CsCaSbCl6 (P312), (11-20) surface, 3.5 Å film / r2SCAN / surface energy σ: 0.22 J/m2
Ta2NbVN4(11-20) (P-6m2), 7.2-Å-thick slab / r2SCAN (remark: doubtful) / surface energy σ: 3.05 J/m2
CuZrP2 (P4/nmm), (100) surface, 8.9 Å film / PBEsol / surface energy σ: 1.59 J/m2
CaAg2Ge2(100) (I4/mmm), 4.3-Å-thick slab / PET-OMAD-S (machine-learned potential) / surface energy σ: 0.94 J/m2
Ba2NiN2(001) (I4/mmm), 18.9-Å-thick slab / optB86b-vdW+U (remark: doubtful: it includes the strain energy of another functional's geometry) / surface energy σ: 0.71 J/m2
dimolybdenum carbide(001) (Pnnm), 10.5-Å-thick slab / PET-MAD-S 1.6 (machine-learned potential) / surface energy σ: 3.14 J/m2
MgZn3SSe3 (P3m1), (11-20) surface, 6.0 Å film / PBEsol / surface energy σ: 0.41 J/m2
Na2US3 (C2/m), (010) surface, 11.9 Å film / PBEsol / surface energy σ: 1.09 J/m2
CaGaAl2(001) (Pnma), 16.9-Å-thick slab / r2SCAN+rVV10 (remark: doubtful: it includes the strain energy of another functional's geometry) / surface energy σ: 1.06 J/m2
CaMgGa3(100) (I-4m2), 8.5-Å-thick slab / r2SCAN+D4 / surface energy σ: 1.02 J/m2
RbNa2AuO2(001) (Pnnm), 10.1-Å-thick slab / PET-OMat-S (machine-learned potential) / surface energy σ: 0.54 J/m2
CaPdNiP2(100) (I-4m2), 4.0-Å-thick slab / r2SCAN / surface energy σ: 1.03 J/m2
Hf2Pt2GaBi(110) (I-42d), 8.9-Å-thick slab / PET-MAD-S 1.6 (machine-learned potential) / surface energy σ: 1.68 J/m2
BaCaBiBr(10-11) (R-3m), 13.5-Å-thick slab / r2SCAN / surface energy σ: 0.47 J/m2
Sc2NO(001) (C2/c), 8.9-Å-thick slab / r2SCAN+D3(BJ) / surface energy σ: 1.72 J/m2
In3Te (P4/mmm), (110) surface, 11.1 Å film / r2SCAN / surface energy σ: 0.27 J/m2